DFT results

With r²SCAN+rVV10, we obtain for beta-TcCl₃ an E_form of -0.96 eV/atom.